DFT results

Bi-substituted anatase TiO2 with 2 Bi on the Ti sublattice and 1 vacancy on the O sublattice per 8 f.u., most stable configuration found, cell and ions fully relaxed, P-1 symmetry, ideal anatase axes (a ≤ b); PBEsol on r2SCAN+rVV10 geometries (remark: not checked against measurements; the anatase cell is probably only metastable); mean Born dynamical charge of bismuth in the a direction: 3.65 e; average Bi Born charge Z* parallel to b: 5.11 e; mean Z*_cc(Bi): 4.87 e; mean Born dynamical charge of titanium in the a direction: 5.67 e; average Ti Born charge Z* parallel to b: 5.83 e; mean Z*_cc(Ti): 5.41 e